We ran r2SCAN+rVV10 on amorphous Si oxynitride with 85% N (remark: a learned potential made the glass) and found that its density ρ is 2.996 g/cm^3, its tensile modulus is 234 GPa, its ⟨CN_cation⟩ is 4.03, its average bond length d_avg is 1.730 Å and its formation energy relative to the pure elements is -1.29 eV per atom.
We ran r2SCAN+rVV10 on In2O3-SiO2-ZnO glass (molar ratio 35.1:40.5:24.3) (remark: a learned potential made the glass) and found that its density ρ is 5.237 g/cm^3, its tensile modulus is 90.9 GPa, its ⟨CN_cation⟩ is 4.85, its average bond length d_avg is 1.995 Å and its formation energy relative to the pure elements is -2.15 eV per atom.
We ran r2SCAN+rVV10 on HfO2-SiO2-Al2O3 glass (molar ratio 83.8:11.5:4.7) (remark: a learned potential made the glass) and found that its density ρ is 8.415 g/cm^3, its tensile modulus is 153 GPa, its ⟨CN_cation⟩ is 6.03, its average bond length d_avg is 2.054 Å and its formation energy relative to the pure elements is -3.59 eV per atom.
We ran r2SCAN+rVV10 on Ta2O5-ZrO2-La2O3 glass (molar ratio 28.8:56.1:15.1) (remark: a learned potential made the glass) and found that its density ρ is 6.735 g/cm^3, its tensile modulus is 106 GPa, its ⟨CN_cation⟩ is 6.34, its average bond length d_avg is 2.163 Å and its formation energy relative to the pure elements is -3.44 eV per atom.
When amorphous Zn33Sn27Mg21Ge19 oxide is calculated with r2SCAN+rVV10 (remark: a learned potential made the glass), the density ρ is 5.320 g/cm^3, the tensile modulus is 112 GPa, the ⟨CN_cation⟩ is 4.94, the average bond length d_avg is 1.989 Å and the formation energy relative to the pure elements is -1.92 eV per atom.
We ran r2SCAN+rVV10 on Al2O3-SiO2-Y2O3 glass (molar ratio 41.8:50.7:7.5) (remark: a learned potential made the glass) and found that its density ρ is 3.100 g/cm^3, its tensile modulus is 108 GPa, its ⟨CN_cation⟩ is 4.47, its average bond length d_avg is 1.814 Å and its formation energy relative to the pure elements is -3.18 eV per atom.
When amorphous Bi39Al21W10Te30 oxide is calculated with r2SCAN+rVV10 (remark: a learned potential made the glass), the density ρ is 6.542 g/cm^3, the tensile modulus is 54.3 GPa, the ⟨CN_cation⟩ is 4.79, the average bond length d_avg is 2.090 Å and the formation energy relative to the pure elements is -1.77 eV per atom.
We ran r2SCAN+rVV10 on As42Te25Se20Ge13 glass (remark: a learned potential made the glass) and found that its density ρ is 4.927 g/cm^3, its tensile modulus is 21.9 GPa, its mean coordination number is 2.70, its average bond length d_avg is 2.523 Å and its formation energy relative to the pure elements is 0.0238 eV per atom.
We ran r2SCAN+rVV10 on amorphous Si50B27Na23 oxide (remark: a learned potential made the glass) and found that its density ρ is 2.215 g/cm^3, its tensile modulus is 45.0 GPa, its ⟨CN_cation⟩ is 4.08, its average bond length d_avg is 1.817 Å and its formation energy relative to the pure elements is -2.74 eV per atom.
When glassy Co66B24C10 is calculated with r²SCAN (remark: a learned potential made the glass), the density ρ is 7.913 g/cm^3, the mean coordination number is 11.3, the average bond length d_avg is 2.317 Å and the formation energy relative to the pure elements is 0.0992 eV per atom.
When TiO2-Ta2O5-Sc2O3 glass (molar ratio 56.1:25.2:18.7) is calculated with r2SCAN+rVV10 (remark: a learned potential made the glass), the density ρ is 5.665 g/cm^3, the tensile modulus is 118 GPa, the ⟨CN_cation⟩ is 5.91, the average bond length d_avg is 2.011 Å and the formation energy relative to the pure elements is -3.31 eV per atom.
We ran a learned potential on SiO2-Al2O3-SrO-Y2O3 glass (molar ratio 51.9:21.5:21.5:5.1) and found that its density ρ is 3.089 g/cm^3, its number density of atoms is 71.04 atoms/nm³ and its ⟨CN_cation⟩ is 4.773.
We ran r2SCAN+rVV10 on Si0.65Ba0.35O1.02N0.42 glass (remark: a learned potential made the glass) and found that its density ρ is 3.948 g/cm^3, its tensile modulus is 71.8 GPa, its ⟨CN_cation⟩ is 5.21, its average bond length d_avg is 2.258 Å and its formation energy relative to the pure elements is -2.56 eV per atom.
When ZrO2-HfO2-La2O3 glass (molar ratio 62.7:29.2:8.1) is calculated with r2SCAN+rVV10 (remark: a learned potential made the glass), the density ρ is 6.694 g/cm^3, the tensile modulus is 128 GPa, the ⟨CN_cation⟩ is 6.60, the average bond length d_avg is 2.181 Å and the formation energy relative to the pure elements is -3.71 eV per atom.
We ran r2SCAN+rVV10 on amorphous Nb55Si29Ti16 oxide (remark: a learned potential made the glass) and found that its density ρ is 3.582 g/cm^3, its tensile modulus is 69.0 GPa, its ⟨CN_cation⟩ is 5.01, its average bond length d_avg is 1.861 Å and its formation energy relative to the pure elements is -2.92 eV per atom.
When Te42Ge36Ga22 glass is calculated with r2SCAN+rVV10 (remark: a learned potential made the glass), the density ρ is 5.408 g/cm^3, the tensile modulus is 41.1 GPa, the mean coordination number is 3.37, the average bond length d_avg is 2.618 Å and the formation energy relative to the pure elements is -0.0667 eV per atom.